DFT results

We ran r²SCAN on HSE06 geometries on Au on Si's site next to Sb on Si's site in diamond cubic Si (Fd-3m) (charge +1, spin 1/2, about Cs symmetry, nucleus: Sb with 3 Si at 2.53 to 2.54 Å and 1 Au at 2.61 Å, part of the defect, 4.08 Å from the atom with the most spin) (remark: the ground state is unsure; the isotropic part lacks core polarization; in a test radical the isotropic part was over 25% off the all-electron value) and found that its ¹²¹Sb isotropic hyperfine parameter a is -34.4 MHz and its ¹²¹Sb dipolar hyperfine coupling T (A∥ = a_iso + 2T) is 7.49 MHz. When surfaceward diffusion of N at C49-TiSi2(021) (Si termination) (axes a < c < b, the most weakly bound atom of an adsorbed layer of 4.9 N atoms/nm² (4 per cell), with the others left on the surface, from its most stable site 2.37 to 4.73 Å deep to that up to 2.37 Å deep) is calculated with BEEF-vdW + harmonic transition-state theory on rescaled rev-vdW-DF2 geometries and vibrations (remark: not checked against measurements; the real surface would probably be partly covered by its own adatoms; a lower minimum on the inner side makes the barrier from there higher), the log₁₀(k/s⁻¹) at 200 °C is -1.0, the log₁₀(k/s⁻¹) at 300 °C is 1.5 and the log₁₀(k/s⁻¹) at 400 °C is 3.2.